Simulation summary

r2SCAN predicts that ZnIr3 (Imm2) has a CIELAB lightness L* of 83, a CIELAB red-green coordinate a* of 2, a b* value of 1 and a C* value in CIELAB color space of 2.
r2SCAN gives Ga4Ag5Sr2 (Fmmm) a CIELAB lightness L* of 83, a CIELAB red-green coordinate a* of 2, a b* value of 3 and a C* value in CIELAB color space of 3.
r²SCAN+rVV10 gives NiSr2Ba (Cmcm) a CIELAB lightness L* of 80, a CIELAB red-green coordinate a* of 1, a b* value of 0.00 and a C* value in CIELAB color space of 1.
r²SCAN+rVV10 predicts that Ta2TiSe6 (C2/m) has a CIELAB lightness L* of 63, a CIELAB red-green coordinate a* of 11, a b* value of 18 and a C* value in CIELAB color space of 21.
r2SCAN gives PdNb8 (I4/mmm) a CIELAB lightness L* of 83, a CIELAB red-green coordinate a* of 0.00, a b* value of 5 and a C* value in CIELAB color space of 5.
r2SCAN predicts that Ta2WMo6 (C2/m) has a CIELAB lightness L* of 81, a CIELAB red-green coordinate a* of 1, a b* value of 0.00 and a C* value in CIELAB color space of 1.
r2SCAN predicts that rock-salt InP (Fm-3m) has a CIELAB lightness L* of 76, a CIELAB red-green coordinate a* of -3, a b* value of -9 and a C* value in CIELAB color space of 9.
r2SCAN gives NbTiSi2Sb2 (P4mm) a CIELAB lightness L* of 77, a CIELAB red-green coordinate a* of -3, a b* value of -3 and a C* value in CIELAB color space of 4.
r2SCAN gives Ga4RuNiY2 (Amm2) a CIELAB lightness L* of 77, a CIELAB red-green coordinate a* of 0.00, a b* value of 6 and a C* value in CIELAB color space of 6.
r2SCAN gives ZnCu2Sc3 (P-3m1) a CIELAB lightness L* of 68, a CIELAB red-green coordinate a* of 6, a b* value of 2 and a C* value in CIELAB color space of 6.
r2SCAN predicts that GaIn6Ca (P4/mmm) has a CIELAB lightness L* of 94, a CIELAB red-green coordinate a* of 1, a b* value of 1 and a C* value in CIELAB color space of 1.
r2SCAN predicts that Sn2Ag9Ca (R-3m) has a CIELAB lightness L* of 89, a CIELAB red-green coordinate a* of -1, a b* value of 12 and a C* value in CIELAB color space of 12.